| crystal | symmetry | system | method | remark | result | expt. |
|---|---|---|---|---|---|---|
| Y<sub>4</sub>InN<sub>5</sub> | Immm, No. 71 | - | LDA | - | theoretical band gap 0.61 eV | - |
| Ti<sub>3</sub>SSe<sub>5</sub> | P3m1, No. 156 | - | PBE+D3(BJ) | - | density of states within about 0.2 eV of the Fermi level 0.305 states/eV per atom | - |
| VNbSe<sub>4</sub> | Cmmm, No. 65 | (001)-plane biaxial strain: -1% | CHGNet 0.3.0 (machine-learned potential) | - | energy relative to the unstrained cell 1.431 meV/atom; mean in-plane stress, positive in tension -0.986 GPa | - |
| Ga3AlO6 | Cm | -1.5% biaxial strain in the (010) plane | revPBE | - | electron effective mass 0.28 m_e | - |
| rutile VO<sub>2</sub> | P4<sub>2</sub>/mnm, No. 136 | - | MACE-MPA-0 (machine-learned potential) | without LO-TO splitting | highest zone-center phonon 704 cm-1 | VO2 (low-temperature phase, P21/c): highest zone-centre phonon = 710 cm⁻¹ (infrared-active, E perpendicular to a_m, infrared spectroscopy) |
| TiW | Cmmm | +1.5% uniaxial strain along [010] | PET-MAD-S 1.6 (machine-learned potential) | - | volume 16.2 Å³/atom | - |
| wurtzite InAs | P6<sub>3</sub>mc, No. 186 | (0001)-plane biaxial strain: -1.5% | LDA | - | lowest optical phonon at the zone centre (negative if imaginary) 38.45 cm⁻¹ | - |
| TaWN<sub>2</sub> | Cm, No. 8 | - | PBEsol | - | volume 12.0 Å³/atom | - |
| Hf<sub>4</sub>Sn<sub>2</sub>SiGeO<sub>16</sub> | P-4m2, No. 115 | uniaxial [100] strain of -3% | PBEsol | doubtful: the cells may differ in a second way, such as a distortion that only some of them made, so their differences needn't come from the stated change | theoretical smallest direct gap 3.117 eV | - |
| Nb<sub>8</sub>CN<sub>7</sub> | C2/m, No. 12 | uniaxial [100] strain of +1% | r2SCAN | - | volume 10.8 Å³/atom | - |
| Pb<sub>3</sub>Si | P-4m2, No. 115 | - | PBE | - | density of states within about 0.2 eV of the Fermi level 0.267 states/eV per atom; mean Fermi velocity 6.274 10⁵ m/s | - |
| rocksalt AgCl | - | sheared by +1.5% between the [001] and [110] axes | GFN1-xTB (tight binding) | - | energy relative to the unstrained cell 0.033 meV/atom; shear stress 0.043 GPa | - |